Computed values

P4/mmm MnPt(001) on P63/mmc WSe2(0001) by r²SCAN+rVV10 (remark: this method failed a lab check: work of separation) -> work of separation (WoS) 1.12 J/m2
orthorhombic TaB (111)/rhombohedral PtCoO₂ (0001) by r²SCAN+rVV10 -> work of separation (WoS) 6.32 J/m2, shortest interfacial contact distance 2.05 Å, contact potential across the interface -0.84 eV
tetragonal Ba₂ZrS₄ (001)/rhombohedral Al₂O₃ (011̄2) by r²SCAN+rVV10 -> work of separation (WoS) 1.10 J/m2, shortest interfacial contact distance 2.48 Å, interfacial dipole shift -1.14 eV
Ag(111) on HfSiO4(101) (zircon structure) by r²SCAN+rVV10 (remark: this method failed a lab check: a work of adhesion's change between two substrates) -> interfacial cleavage energy 0.96 J/m2, adhesion energy Wad (capped at twice the metal's surface energy) 0.96 J/m2, contact angle (CA) 103 degrees
Sc (0001)/B-terminated TiB₂ (0001) (aluminium diboride structure) by r²SCAN+rVV10 -> interfacial cleavage energy 6.01 J/m2, adhesion energy Wad (capped at twice the metal's surface energy) 3.00 J/m2, contact angle (CA) 0 degrees, interface spacing 1.73 Å
cubic YPt₃ (110)/cubic BeS (110) by r²SCAN+rVV10 (remark: this method failed a lab check: work of separation) -> work of separation (WoS) 1.71 J/m2
monoclinic Ti₈Se₃ (201̄)/orthorhombic Nb₃B₄ (001) by r²SCAN+rVV10 -> work of separation (WoS) 4.60 J/m2, shortest interfacial contact distance 2.33 Å, contact potential across the interface -0.32 eV
Ti (0001)/BN (110) (zinc blende structure) by r²SCAN+rVV10 (remark: this method failed its lab check) -> interfacial cleavage energy 3.65 J/m2, adhesion energy Wad (capped at twice the metal's surface energy) 3.65 J/m2, contact angle (CA) 59 degrees
cubic Au (110)/rhombohedral KErS₂ (101̄4) by r²SCAN+rVV10 (remark: this method failed a lab check: work of separation) -> work of separation (WoS) 1.08 J/m2
orthorhombic AlGaN₂ (100) [wurtzite (11-20)]/rhombohedral BaSnF₆ (101̄0) by r²SCAN+rVV10 -> work of separation (WoS) 1.59 J/m2, shortest interfacial contact distance 1.72 Å, interfacial dipole shift 1.31 eV
Ag (001)/CeO₂ (111) (fluorite structure) by r²SCAN+rVV10 (remark: this method failed a lab check: a work of adhesion's change between two substrates) -> interfacial cleavage energy 0.94 J/m2, adhesion energy Wad (capped at twice the metal's surface energy) 0.94 J/m2, contact angle (CA) 106 degrees
Pm-3m YMg(110) on Pn-3m Cu2O(110) by r²SCAN+rVV10 (remark: this method failed a lab check: work of separation) -> work of separation (WoS) 2.64 J/m2